## Nb3W2Mo4 in P-3m1
PET-MAD-S 1.6 (machine-learned potential) results
elastic constant C44: 80.13 GPa
Poisson's ratio (Hill average): 0.300
longitudinal speed of sound in a polycrystal: 4.908 km/s
transverse speed of sound in a polycrystal: 2.625 km/s
elastic Debye temperature: 343.0 K